Simulation summary

With HSE06 on r2SCAN+rVV10 geometries, we obtain for P42/nmc-phase ZrO2 whose cation sites are 3.12% Ca and whose O sites are 1.56% vacant, the vacancies compensating the dopant (εxx = εyy = +2% referred to the polar phase's (111) plane, this phase's own lowest-energy orientation, one SQS realization, Zr31CaO63) (remark: not checked against measurements; the tetragonal cell is distorted, and is tetragonal only on average) a highest filled level relative to the polar Pca21 film's (aligned at the anions) of -0.08 eV and a lowest empty level relative to the polar Pca21 film's (aligned at the anions) of 0.35 eV.

Calculations on the point defect N_O in beta-Ga2O3 (O site (CN = 3, shared by two Ga tetrahedra), charge-neutral, spin 2S = 1, 1x10^20 defects per cm³, mean over crystal directions) with r2SCAN + T-matrix and Boltzmann transport (remark: this method missed its lab check; leaves out scattering by the defect's spin or reorientation) yield a lattice thermal conductivity at 300 K (with only the defect's mass change) of 18.7 W/(m K) and a lattice thermal conductivity at 300 K (with only the defect's force-constant change) of 18.3 W/(m K).

Calculations on the band of the bend of OH bonded to Si (mixed with the Si-O stretch of OH bonded to Si; motion of the slab's own bonds; one mode per cell) at the reacting site after the step O-H* + SiCl4 → O-SiCl3* + HCl on amorphous SiO2 surface carrying 4.1 × 10¹⁴ OH/cm² (lateral cell size 1.5 nm²) with DFT-PBEsol (remark: not checked against measurements; one small patch, and a learned potential made the glass; the product may have lower forms; less sure, as it couples to atoms that were held; rough, from few k-points) yield an infrared intensity (per cell, summed over both in-plane directions) of 26 km/mol.

Calculations on one Ar atom on free-standing monolayer 1H-WS2 with two S vacancies, one in each face and as close as they can be with RPBE-D3(0) on r2SCAN+rVV10 geometries (remark: r2SCAN+rVV10 missed its lab check on the few such cases measured) yield an adsorption energy (in its physisorption well, negative if bound) of -0.155 eV.